Calculations on Ag1 Hg1 Li1 S3 Sn1 Te1 [Cc] with GGA-PBEsol yield a relative energy E<sub>rel</sub> (reference: P1 ordering) of 58.59 meV per atom.

With r2SCAN+D3(BJ), we obtain for Au2 N4 Se1 Te1 [P-1] (P-1-ordered, unlike-pair fraction 100%) a relative energy E<sub>rel</sub> (reference: P1 ordering) of 1.972 meV per atom.

Calculations on Br1 Cl3 Ga1 Na1 [Cc] with HSE (remark: doubtful: it includes the strain energy of another functional's geometry) yield a relative energy E<sub>rel</sub> (reference: P1 ordering) of -2.654 meV per atom.

With rev-vdW-DF2, we obtain for Se3S [C2] (C2 order with 50% unlike pairs) a relative energy E<sub>rel</sub> (reference: P1 ordering) of -3.155 meV per atom.